{"formula": "barium digermanide", "sg": "P6/mmm, #191", "xc": "r²SCAN", "density of states N(E) averaged over approximately EF ± 0.2 eV [states/eV per atom]": 0.494, "Fermi-surface average of vF [10⁵ m/s]": 5.404, "energy per atom referenced to the I41/amd structure [meV/atom]": 45.42}
{"formula": "γ-tellurium(IV) oxide", "sg": "P212121, #19", "case": "+2% [001] uniaxial strain", "xc": "SG4", "hole effective mass (harmonic mean over directions) [m_e]": 3.669, "median optical transition energy E_med [eV]": 6.000, "energy relative to the unstrained structure [meV/atom]": 0.457, "applied uniaxial stress (σ > 0 for tension) [GPa]": 0.665}
{"formula": "Zn2CdMg2Se5", "sg": "I-4m2, #119", "case": "+3.6% uniaxial deformation along [100], cell otherwise fixed", "xc": "r2SCANh", "calculated direct band gap [eV]": 2.440}
{"formula": "Al3Co8Fe4Si", "sg": "Pm-3m, #221", "xc": "GGA-PBEsol", "magnetic moment [μ_B/atom]": 1.27}
{"formula": "B2PAs", "sg": "R3m, #160", "case": "biaxial ε∥ = +1.2%, (10-10) plane", "xc": "GGA-PBEsol", "c lattice constant [angstrom]": 16.31, "mass per unit volume [g/cc]": 4.125, "nearest-neighbor distance averaged over all atoms [angstrom]": 1.992, "shortest center-to-vertex distance in the As coordination polyhedron [angstrom]": 2.037, "longest As–neighbour distance in the first coordination sphere [angstrom]": 2.101, "lattice strain perpendicular to the (10-10) planes [%]": -0.350}
{"formula": "AlLaP2O6", "sg": "R-3m, #166", "xc": "r²SCAN", "volume [Å³/atom]": 11.5}
{"formula": "hcp nickel", "case": "+3% [0001] uniaxial strain", "xc": "PBEsol+SOC", "density of states N(E) averaged over approximately EF ± 0.2 eV [states/eV per atom]": 1.932, "largest single-site spin moment (m_max) [μ_B]": 0.619, "maximum on-site orbital magnetic moment (absolute value) [μ_B]": 0.046, "lab value": "unstrained Ni (fcc, Fm-3m): ordered moment 0.6 μB (for Ni, 0 K, neutron diffraction)"}
{"formula": "Ba4SnGeBi4", "sg": "Cm, #8", "case": "(010)-plane biaxial strain: +2.4%, cell clamped out of plane", "xc": "r²SCAN", "energy relative to the unstrained structure [meV/atom]": 8.057, "average in-plane stress (tensile positive) [GPa]": 1.435}
{"formula": "BiSn3Ag4Ba2", "sg": "P-4m2, #115", "xc": "r²SCAN", "lattice constant a [angstrom]": 4.869, "c lattice constant [angstrom]": 11.61, "mass per unit volume [g/cc]": 7.669, "nearest-neighbor distance averaged over all atoms [angstrom]": 2.993}
{"formula": "BaLi2PH", "sg": "Cmcm, #63", "xc": "GW (G₀W₀@HSE06)", "calculated direct band gap [eV]": 2.435}
{"formula": "SiSn", "sg": "P3m1, #156", "xc": "GGA-PBEsol", "hole effective mass (harmonic mean over directions) [m_e]": 0.100}
{"formula": "HgLi2SiSe4", "sg": "Ama2, #40", "xc": "GGA-PBEsol", "effective mass of electrons [m_e]": 0.13}